Computed values

We ran r²SCAN+D3(BJ) on BiIn₃S₂Te₄ (R3m) (constrained to the BiSc₃S₂Te₄ lattice) (remark: without LO-TO splitting) and found that its highest optical phonon frequency at Γ is 245 cm^-1.

We ran PET-OMat-S (machine-learned potential) on InBSb₂ (P4̄m2) (+2% uniaxial strain parallel to [100]) (remark: without LO-TO splitting) and found that its highest optical phonon frequency at Γ is 477 cm^-1.

When ScGeNO₂ (Imma) is calculated with MACE-MPA-0 (machine-learned potential), the softest optical mode frequency at q = 0 (negative if unstable) is -193.1 cm^-1.

We ran r²SCAN+D3(BJ)-ATM on Rb₂TlPO₄ (Imm2) and found that its theoretical smallest direct gap is 4.353 eV.

We ran r²SCAN on Hf₃MoRu₂ (P4/mmm) and found that its E_f is -0.56 eV atom⁻¹.

When ZrMoSe₄ (C2/m) is calculated with HISS, the theoretical band gap is 0.00 eV.

When Sb₂SnSe₅ (P1) (-2.4% biaxial (001) strain at constant perpendicular cell length) is calculated with HSE06+D3(BJ), the theoretical band gap is 2.00 eV.

When Pt4Cu (I4/mmm) is calculated with EAM (force field), the softest optical mode frequency at q = 0 (negative if unstable) is 64.92 cm^-1.